Computed values

BiRhSe (P213), Sb on Se's site; r2SCAN with HSE06 band edges; (0/-) acceptor level above the valence band: 0.00 eV; (0/-) acceptor level below the conduction band: 0.70 eV
tetragonal Al₂TeSe₂ (I4₁md), Se vacancy defect; r2SCAN+rVV10 with HSE06 band edges; ZPL position for hole capture by a center of charge -1: 2.02 eV; structural relaxation energy after a defect of charge -1 captures a hole: 0.50 eV; average vibrational quantum for hole capture by a center of charge -1: 31 meV; S (Huang–Rhys, lower bound) for h⁺ capture at q = -1: 16.3; classical nonradiative hole-trapping barrier (defect charge -1 before capture): 1.16 eV; peak emission energy E_em for hole capture at charge -1 (if radiative): 1.52 eV
tetragonal ZrMn₄Al₈ (I4/mmm); r2SCAN meta-GGA; Zr local moment: -0.33 μB; Mn local moment: 2.66 μB
monoclinic HfO₂, La-S pair (La(Hf)–S(O)); HSE06 hybrid DFT (remark: the host may rearrange around La_Hf–S_O(+7); La_Hf–S_O(+7) may not be converged; a level of La_Hf–S_O may be missing); metastable (7+/6+) transition level above the valence band: 0.78 eV; metastable (7+/6+) transition level below the conduction band: 4.91 eV
orthorhombic Tm₃Os (Pnma), (010) face, top layer Tm, then TmOs; r2SCAN meta-GGA; WF: 2.73 eV
Al3.778In0.222C3 (R-3m), random alloy; r2SCAN meta-GGA; mixing enthalpy: 23.9 meV/atom; interaction parameter of mixing Ω_mix: 0.797 eV per shared site; mass per unit volume: 3.30 g/cm^3; V/V_Vegard − 1: 0.1 %
HfZrO4 (Pc), Sr on Hf's site next to Sr on Hf's site, an ordered alloy; HSE06 hybrid DFT (remark: the host may rearrange around Sr_Hf–Sr_Hf(0)); metastable (0/-) acceptor level above the valence band: 1.74 eV; metastable (0/-) acceptor level below the conduction band: 3.84 eV
Ba8ZrTi7O24 (I4mm), (100) surface, ending in Ba8O8 over ZrTi7O16, from the bulk band edges; HSE06 hybrid DFT; electron affinity χ: 0.38 eV
monoclinic Hf₂Ti₂N₃ (C2/m), (100) face, top layer a half-occupied layer of N, then Hf; r2SCAN meta-GGA; specific surface energy: 2.80 J m⁻²
4H-SiC (P6₃mc), Ti-F pair (Ti(Si)–Fᵢ); HSE06 hybrid DFT; binding energy (E_F at the VBM, positive if bound): 1.29 eV; binding energy (E_F at midgap, positive if bound): 0.66 eV; binding energy (E_F at the CBM, positive if bound): 0.53 eV; binding energy (neutral pair from neutral constituents, positive if bound): 0.74 eV
orthorhombic Sr₂Sn (Pnma), interstitial Sn, growth conditions most conducive to defect formation; r2SCAN with HSE06 band edges; E_f(q = +2, E_F = E_VBM): 1.72 eV; E_f(q = +1, E_F = E_VBM): 1.71 eV; E_f(q = 0, E_F = E_VBM): 1.85 eV; E_f(q = -1, E_F = E_VBM): 2.31 eV; E_f(q = -2, E_F = E_VBM): 2.89 eV
tetragonal Cu₂InAlS₄ (I4̄), In-site Sn; r2SCAN with HSE06 band edges; N_unpaired (q = +1): 0.00; N_unpaired (q = 0): 1; N_unpaired (q = -1): 0.00